H impurity in a Σ13 [001](510) symmetric tilt boundary of BCC Mo, segregant areal density 1.32 nm^-2
functional: DFT (PBEsol)
remark: the same calculation in r2SCAN missed its lab check
impurity segregation energy at its preferred segregation site, relative to its preferred site in bulk molybdenum (negative if bound): -1.05 eV